Simulation summary

[rev-vdW-DF2] SiH2Cl adsorbed on Si-terminated NiSi2(111) precovered with 8.7 Cl per nm², 1.15 nm² cell (remark: the surface itself rearranges; the layer rearranges into a higher form than its reference, and a lower one may exist): q_ads (Bader) = 0.18 e, ΔΦ_ads = -0.11 eV, largest harmonic frequency of the adsorbed species = 2239 cm-1